Computed values

[DFT-r2SCAN] SnRbP in P63mc: magnetic moment = 0.0 μ_B/atom
[r2SCAN+rVV10] AsTeSe2 in P1: magnetic moment = 0.0 μ_B/atom
[HSEsol] strontium yttrate in R3m: magnetic moment = 0.0 μ_B/atom
[DFT-r2SCAN] Sb2O8STe in P-1: magnetic moment = 0.0 μ_B/atom
[DFT-r2SCAN] Pt2Fe3La in P6/mmm: magnetic moment = 0.0 μ_B/atom
[DFT-r2SCAN] ZrHfC in Imma: magnetic moment = 0.0 μ_B/atom
[r2SCAN+D3] Bi2Pt3Rh2Sb4 in P-3m1: magnetic moment = 0.0 μ_B/atom
[DFT-r2SCAN] Sr2Li2IF5 in P4/nmm: magnetic moment = 0.0 μ_B/atom
[DFT-HSE06] Ag23HgAs7O32S in C2: magnetic moment = 0.0 μ_B/atom
[HSEsol] Cs11LiPd6I12Cl24 in P1: magnetic moment = 0.0 μ_B/atom
[r2SCAN+rVV10] Cs2TeSe4 in C2: magnetic moment = 0.0 μ_B/atom
[r2SCAN+rVV10] InGa2AsTe2Se in Pmm2: magnetic moment = 0.0 μ_B/atom
[r2SCAN+U] Sr2NiMoO6 in I4/m: magnetic moment = 0.0 μ_B/atom
[DFT-r2SCAN] ZrCa6O8 in Cmc21: magnetic moment = 0.0 μ_B/atom
[DFT-HSE06] BTe in C2/m: magnetic moment = 0.0 μ_B/atom
[DFT-r2SCAN] InCo2ReZr4Sc8Si2 in Immm: magnetic moment = 0.0 μ_B/atom
[DFT-r2SCAN] Pt4Cu2ZnAl in P4/mmm: magnetic moment = 0.0 μ_B/atom
[DFT-r2SCAN] Tc2CaGe2 in I4/mmm: magnetic moment = 0.0 μ_B/atom
[DFT-r2SCAN] ordered Sr0.5Ca0.5TiO3 in Cmcm: magnetic moment = 0.0 μ_B/atom
[DFT-HSE06] SrGd11Cu3ThO24 in P1 (remark: the magnetic order is undecided): magnetic moment = 0.2 μ_B/atom
[DFT-r2SCAN] Ga12Mg17 in I-43m: magnetic moment = 0.0 μ_B/atom
[r2SCAN+rVV10] In9AlSb2As8 in P-4: magnetic moment = 0.0 μ_B/atom
[DFT-r2SCAN] CaLaCo2N2 in P-4m2: magnetic moment = 0.0 μ_B/atom
[DFT-r2SCAN] Pd14Y5 in P4/m: magnetic moment = 0.0 μ_B/atom
[DFT-r2SCAN] ReCuN2 in P63/mmc: magnetic moment = 0.0 μ_B/atom
[DFT-r2SCAN] WTi7C8 in Fm-3m: magnetic moment = 0.0 μ_B/atom
[DFT-r2SCAN] Ta3Ge2C2 in P63/mmc: magnetic moment = 0.0 μ_B/atom
[DFT-r2SCAN] Ir6ZnGa4Al in Immm: magnetic moment = 0.0 μ_B/atom
[r2SCAN+U] NiTi2O5 in Cmcm: magnetic moment = 0.0 μ_B/atom
[DFT-r2SCAN] V8TlSe14S2 in Pm (remark: the magnetic order is undecided): magnetic moment = 0.4 μ_B/atom
[DFT-r2SCAN] K3VO3(O2) in Cm: magnetic moment = 0.0 μ_B/atom
[SCAN] Sr4Ru7P8 in P42/mmc: magnetic moment = 0.0 μ_B/atom